| formula | case | theory | remark | lower limit of the base-10 logarithm of the rate of uptake on TiN(100) relative to that on SiO2 at 250 °C | lower limit of the base-10 logarithm of the rate of uptake on TiN(100) relative to that on SiO2 at 350 °C | upper limit of log10 of the uptake rate on TiN(100) over that on SiO2 at 250 °C | upper limit of log10 of the uptake rate on TiN(100) over that on SiO2 at 350 °C |
|---|---|---|---|---|---|---|---|
| clean TiN(100) vs. a-SiO2 with 4.1 OH/nm² | initial uptake of bis(cyclopentadienyl)ruthenium after the inhibitor trimethoxy(propyl)silane (100 Pa; a layer with a one-molecule gap in each cell wherever it stays), precursor at 10 Pa | transition-state theory on optB88-vdW//r2SCAN+rVV10 (no better than guessing on published processes) | r2SCAN+rVV10 missed its lab check on sticking probabilities; first steps on ideal surfaces, not a film's selectivity; one patch of a glass that a learned potential made; the limits are for a further step that takes 1 s or no time; the slab has a lower form; this approach missed its lab check on selectivity; uptake on TiN(100) may be too high | 9.6 | 8.3 | 13.2 | 11.3 |